According to PBEsol, wurtzite GaN with Mg on 25% of the cation sites and Ta on 12.5% of the cation sites (stress-free, one quasi-random Ga30Mg12Ta6N48 cell) (remark: not checked against measurements) has a static dielectric constant perpendicular to c at fixed strain of 10.97 and an ε33^S (static) of 12.83.
At the HSE06 level, wurtzite AlN with Mg on 12.5% of the cation sites and Si on 12.5% of the cation sites (stress-free, one quasi-random Al36Mg6Si6N48 cell) shows a static dielectric constant perpendicular to c at fixed strain of 8.02 and an ε33^S (static) of 9.36.
According to PBEsol, wurtzite GaN with 12.5% Be and 12.5% Si on the cation sublattice (fully relaxed Ga₃₆Be₆Si₆N₄₈ supercell, one special quasi-random structure) (remark: not checked against measurements) has a static dielectric constant perpendicular to c at fixed strain of 10.29 and an ε33^S (static) of 11.66.
According to PBEsol, wurtzite Al₀.₆₇Sc₀.₃₃N with 8.33% Zn and 8.33% Ti on the cation sublattice (fully relaxed Al₂₄Sc₁₆Ti₄Zn₄N₄₈ supercell, one special quasi-random structure) has a static dielectric constant perpendicular to c at fixed strain of 11.06 and an ε33^S (static) of 18.16.
At the r2SCAN+rVV10 level, wurtzite GaN with 16.7% La on the cation sublattice ((0001) epitaxial film, -2% biaxial strain, alloy modeled by one Ga₄₀La₈N₄₈ SQS) (remark: not checked against measurements) shows a static dielectric constant perpendicular to c at fixed strain of 12.35 and an ε33^S (static) of 14.15.
According to r2SCAN+rVV10, wurtzite Al₀.₈₃Sc₀.₁₇N with 16.7% La on the cation sublattice (fully relaxed Al₃₂Sc₈La₈N₄₈ supercell, one special quasi-random structure) has a static dielectric constant perpendicular to c at fixed strain of 12.46 and an ε33^S (static) of 14.96.
At the HSE06 level, w-Al₀.₆₇Sc₀.₃₃N with Be at 12.5% of the metal sites and charge-balancing vacancies at 4.17% of the N sites (fully relaxed Al₂₆Sc₁₆Be₆N₄₆ supercell, one special quasi-random structure) shows a static dielectric constant perpendicular to c at fixed strain of 9.54 and an ε33^S (static) of 15.06.
According to r2SCAN+rVV10, wurtzite GaN with 33.3% Lu on the cation sublattice ((0001) epitaxial film, 0% biaxial strain, alloy modeled by one Ga₃₂Lu₁₆N₄₈ SQS) (remark: not checked against measurements) has a static dielectric constant perpendicular to c at fixed strain of 10.44 and an ε33^S (static) of 12.94.
At the r2SCAN level, wurtzite ZnO with 8.33% Li and 8.33% Al on the cation sublattice (fully relaxed Zn₄₀Li₄Al₄O₄₈ supercell, one special quasi-random structure) (remark: not checked against measurements) shows a static dielectric constant perpendicular to c at fixed strain of 8.70 and an ε33^S (static) of 9.88.
According to r2SCAN+rVV10, wurtzite Al₀.₆₇Sc₀.₃₃N with 8.33% Ca and 8.33% Si on the cation sublattice (fully relaxed Al₂₄Sc₁₆Si₄Ca₄N₄₈ supercell, one special quasi-random structure) has a static dielectric constant perpendicular to c at fixed strain of 10.07 and an ε33^S (static) of 13.60.
According to LDA, wurtzite GaN with 4.17% B on the cation sublattice ((0001) epitaxial film, +3% biaxial strain, alloy modeled by one Ga₄₆B₂N₄₈ SQS) (remark: not checked against measurements) has a static dielectric constant perpendicular to c at fixed strain of 10.90 and an ε33^S (static) of 11.13.
At the HSE06 level, wurtzite Al₀.₇₅Sc₀.₂₅N with Hf on 4.17% of the cation sites and C on 4.17% of the anion sites (fully relaxed Al₃₄Sc₁₂Hf₂C₂N₄₆ supercell, one special quasi-random structure) shows a static dielectric constant perpendicular to c at fixed strain of 9.18 and an ε33^S (static) of 13.57.
According to PBEsol, wurtzite AlN with 16.7% Be and 16.7% Si on the cation sublattice (fully relaxed Al₃₂Be₈Si₈N₄₈ supercell, one special quasi-random structure) has a static dielectric constant perpendicular to c at fixed strain of 9.15 and an ε33^S (static) of 10.53.
According to r2SCAN+rVV10, wurtzite AlN with 33.3% Sc on the cation sublattice (fully relaxed Al₃₂Sc₁₆N₄₈ supercell, one special quasi-random structure) has a static dielectric constant perpendicular to c at fixed strain of 9.41 and an ε33^S (static) of 12.93.
At the r2SCAN+rVV10 level, wurtzite GaN with Ca on 25% of the cation sites and Hf on 25% of the cation sites (stress-free, one quasi-random Ga24Ca12Hf12N48 cell) (remark: not checked against measurements) shows a static dielectric constant perpendicular to c at fixed strain of 11.09 and an ε33^S (static) of 13.76.
At the LDA level, wurtzite AlN with 83.3% Ga on the cation sublattice (fully relaxed Ga₄₀Al₈N₄₈ supercell, one special quasi-random structure) shows a static dielectric constant perpendicular to c at fixed strain of 9.41 and an ε33^S (static) of 10.42.